Simulation summary

orthorhombic Al3AgY4 (space group Pmmm, No. 47), lattice fixed to that of Sc4AgAl3 by LDA -> DOS within ~0.2 eV of EF 0.602 states/eV per atom
tetragonal CdPtW (space group P4/nmm, No. 129), +3% biaxial strain in (001), no Poisson relaxation by HSE06 -> DOS within ~0.2 eV of EF 0.433 states/eV per atom, strain energy 40.85 meV atom⁻¹, mean in-plane stress σ∥ (positive = tensile) 11.51 GPa
orthorhombic SnNb8 (space group Fmmm, No. 69) by HSE06 -> DOS within ~0.2 eV of EF 0.798 states/eV per atom
tetragonal Ga3Y4Mg (space group P4/mmm, No. 123) by r2SCAN -> DOS within ~0.2 eV of EF 0.536 states/eV per atom
Ti2Ru4AgAl3 (space group P4mm) by MVS -> DOS within ~0.2 eV of EF 0.393 states/eV per atom
Pd2SSe (space group P-4m2) by LDA -> DOS within ~0.2 eV of EF 0.291 states/eV per atom, average Fermi velocity 2.171 10⁵ m/s, polycrystalline shear modulus in the Voigt-Reuss-Hill approximation 16.78 GPa, Young's modulus (Voigt–Reuss–Hill average) 47.93 GPa, second-order elastic constant C11 142.1 GPa, second-order elastic constant C12 61.09 GPa
trigonal AlGa2BSb4 (space group P3m1, No. 156), biaxial ε∥ = +1%, (0001) plane by rev-vdW-DF2 -> DOS within ~0.2 eV of EF 0.053 states/eV per atom, strain energy 2.140 meV atom⁻¹, mean in-plane stress σ∥ (positive = tensile) 1.183 GPa
cubic IrGe2 (space group Fm-3m, No. 225) by MS-PBEl -> DOS within ~0.2 eV of EF 0.405 states/eV per atom, average Fermi velocity 7.324 10⁵ m/s
BaCa2Al (space group P4/mmm) by HSE06 -> DOS within ~0.2 eV of EF 0.931 states/eV per atom, average Fermi velocity 3.466 10⁵ m/s, polycrystalline shear modulus in the Voigt-Reuss-Hill approximation 12.57 GPa, Young's modulus (Voigt–Reuss–Hill average) 30.50 GPa, second-order elastic constant C11 36.13 GPa, second-order elastic constant C12 1.55 GPa
tetragonal RuVNb4 (space group P4/mmm, No. 123) by SCAN -> DOS within ~0.2 eV of EF 0.876 states/eV per atom
Nb4TaMo3 (space group P4/mmm) by PBEsol -> DOS within ~0.2 eV of EF 0.812 states/eV per atom, polycrystalline shear modulus in the Voigt-Reuss-Hill approximation 77.37 GPa, Young's modulus (Voigt–Reuss–Hill average) 208.0 GPa, second-order elastic constant C11 375.1 GPa, second-order elastic constant C12 143.3 GPa, second-order elastic constant C13 148.6 GPa
tetragonal Hf3Te2 (space group I4/mmm, No. 139), [100] axis strained uniaxially by +3% by r²SCAN+D3(BJ) -> DOS within ~0.2 eV of EF 0.426 states/eV per atom, strain energy 6.522 meV atom⁻¹, uniaxial tensile stress (negative in compression) 3.088 GPa
HgMn3STe3 (space group Amm2) by AM05 (remark: not the ground state) -> DOS within ~0.2 eV of EF 0.221 states/eV per atom, near-EF spin polarization -5.75 %, maximum atom-resolved spin moment 4.284 μB
tetragonal TaZrSi (space group P4/nmm, No. 129) by TM -> DOS within ~0.2 eV of EF 0.437 states/eV per atom
TaNb4Mo (space group Cmmm), -1% uniaxial strain along [100] by LDA -> DOS within ~0.2 eV of EF 1.214 states/eV per atom
trigonal SnCo2Si2 (space group P-3m1, No. 164), lattice fixed to that of Co2AlSi2 by r²SCAN-L -> DOS within ~0.2 eV of EF 0.352 states/eV per atom